monoclinic La₂MnMoO₆ [P2₁/c] by DFT-r2SCAN => calculated bandgap 0.44 eV
monoclinic Ag₂LaLuS₄ [Pc] by DFT-r2SCAN => calculated bandgap 2.17 eV